{"compound": "bare (111)-oriented aluminum surface", "system": "ordered monolayer of the sulfonic acid C8H18O3S (R-SO3H → RSO3* + ½ H2, R = octyl), 3.63 molecules per nm², 1 per cell", "method": "optB88-vdW on rev-vdW-DF2 geometries", "remark": "this kind of calculation missed its lab check; such changes were mostly too negative; noisy by about 0.05 eV; a thicker slab binds a little more weakly", "work-function modification Δϕ due to the coating [eV]": -0.80}
{"compound": "gas-phase adduct of MoOCl3F with HF preceding protonolysis to MoOCl2F2 and HCl", "system": "singlet", "method": "r2SCAN-D4//ωB97X-D3(BJ)", "remark": "not checked against measurements", "enthalpy change from the free reactants at 298 K [kJ/mol]": -29.8}